Q: What does MACE-MPA-0 (machine-learned potential) give for the tin beryllium selenide SnBeSe2 [R-3m, No. 166] (remark: without LO-TO splitting)?
A: The highest Γ-point phonon frequency is 244 cm⁻¹.

Q: What does DFT-PBEsol give for ordered NiGe0.5Si0.5 [Pmc21, No. 26] (ε_[100] = -1.2%, uniaxial)?
A: The a-axis lattice constant is 3.379 angstrom, the length of lattice vector b is 5.653 angstrom, the unit-cell parameter c is 5.211 angstrom, the D_calc is 7.277 g cm⁻³, the ⟨d_NN⟩ is 2.290 angstrom and the smallest first-neighbour distance of silicon is 2.266 angstrom.

Task: estimate the DFT (LDA) result for the zirconium tantalum silicide ZrTa3Si4 [Pmm2, No. 25].
Answer: electronic DOS in a window of about ±0.2 eV centered on the Fermi energy 0.455 states/eV per atom

Task: estimate the GFN1-xTB (tight binding) result for the indium gallium phosphide In2GaP3 [P3m1, No. 156] (ε_biax = +1.5% in the (0001) plane).
Answer: strain energy 4.337 meV/atom and average in-plane stress (σ_xx + σ_yy)/2 (tensile > 0) 1.831 GPa

Task: estimate the PET-OMat-S (machine-learned potential) result for intermetallic Ru2Co [P-3m1, No. 164].
Answer: mean atomic volume 13 Å3/atom

Task: estimate the rev-vdW-DF2 result for hexagonal tungsten monocarbide [P-6m2, No. 187] (+3.6% shear deformation between [1-100] and [11-20]) (remark: without LO-TO splitting).
Answer: highest Γ-point phonon frequency 622 cm⁻¹

Q: What does DFT-PBEsol give for cubic perovskite potassium trifluorocuprate(II)?
A: The electronic DOS in a window of about ±0.2 eV centered on the Fermi energy is 0.337 states/eV per atom.

Q: What does DFT-r2SCAN give for ordered Hf0.5Zr0.5NbN2 [Pmm2, No. 25] ((001) plane strained biaxially by +2%, remaining dimensions unchanged)?
A: The ⟨d_NN⟩ is 2.255 angstrom, the smallest first-neighbour distance of niobium is 2.262 angstrom and the distance from Nb to its farthest first-shell neighbor is 2.279 angstrom.

Task: estimate the DFT (LDA) result for the titanium tantalum silicide TiTaSi2 [Pmmm, No. 47].
Answer: bulk modulus K 171 GPa

Q: What does PBE+U give for KLiMnO2 [C2/m]?
A: The a-axis lattice constant is 11.24 angstrom, the length of lattice vector b is 3.439 angstrom, the unit-cell parameter c is 8.476 angstrom and the β angle of the conventional unit cell is 120.5 deg.

Q: What does PBE0@PBE give for the sodium strontium bismuth oxide NaSr3BiO6 [R-3c, No. 167] (ε_[1-100] = +1.2%, uniaxial)?
A: The calculated smallest valence-to-conduction band gap at the same k-point is 4.170 eV.

Q: What does DFT-PBE give for Pr2Mn4Co13 [R3m]?
A: The a-axis lattice constant is 8.439 angstrom and the unit-cell parameter c is 12.35 angstrom.

Task: estimate the DFT-PBEsol result for ordered W0.5Mo0.5GeSi [Amm2, No. 38].
Answer: calculated band gap E_g 0.0 eV

Q: What does WC give for ordered PdSi0.25Ge0.75 [Pm, No. 6]?
A: The calculated band gap E_g is 0.0 eV.

Task: estimate the PET-OMat-S (machine-learned potential) result for IrCu3 [Cmmm] (remark: without LO-TO splitting).
Answer: highest Γ-point phonon frequency 244 cm⁻¹

Q: What does GFN1-xTB (tight binding) give for ordered CoNi3Si1.5Ge0.5 [P3m1, No. 156] (pressurized to 5 GPa)?
A: The mean atomic volume is 11 Å3/atom.

Q: What does DFT-PBE give for intermetallic ZnPbBi2 [P4/mmm, No. 123]?
A: The calculated band gap E_g is 0.0 eV.

Q: What does DFT-PBEsol give for the hafnium tantalum niobium nitride HfTa3Nb2N6 [P3m1, No. 156]?
A: The D_calc is 12.90 g cm⁻³, the ⟨d_NN⟩ is 2.188 angstrom, the a-axis lattice constant is 3.115 angstrom, the unit-cell parameter c is 15.18 angstrom and the average Ta-site bond length (6 nearest neighbors) is 2.188 angstrom.

Q: What does DFT-PBEsol give for BaCaNI [Pmm2] (at 4 GPa)?
A: The a-axis lattice constant is 3.786 angstrom, the length of lattice vector b is 3.981 angstrom, the unit-cell parameter c is 7.732 angstrom, the D_calc is 4.536 g cm⁻³, the ⟨d_NN⟩ is 2.500 angstrom and the smallest first-neighbour distance of nitrogen is 2.249 angstrom.

Q: What does rev-vdW-DF2 give for As3Al2B3N8 [Pmm2, No. 25]?
A: The electronic DOS in a window of about ±0.4 eV centered on the Fermi energy is 0.253 states/eV per atom.

Task: estimate the PW91 result for ordered AlP0.5As0.25Sb0.25 [R3m, No. 160] (with the lattice vectors of Ga4P2AsSb).
Answer: calculated smallest valence-to-conduction band gap at the same k-point 0.577 eV

Task: estimate the DFT-HSE06 result for a 2D sheet of SbAlSeTe2 (remark: doubtful).
Answer: ionization potential (IP) 4.7 eV

Task: estimate the DFT-PBEsol result for ordered Mg0.5Cd0.5S [I-42d, No. 122].
Answer: bulk modulus K 60 GPa

Task: estimate the DFT-PBE result for a 2D sheet of gallium monotelluride (GaTe).
Answer: calculated smallest valence-to-conduction band gap at the same k-point 1.653 eV